Within HSE06 (relaxed in HSE06), Cl on O's site in amorphous InGaZnO4 (at an O site originally bonded to Ga at 1.93 Å, Zn at 1.95 Å, Ga at 1.97 Å) (remark: a learned potential made the glass; not checked against measurements; one site in one model) is found to have a Fermi level, counted upwards from the conduction band minimum, at which the ion takes two electrons and parts into a neutral O vacancy and a distant ion (charge +1) of 0.72 eV.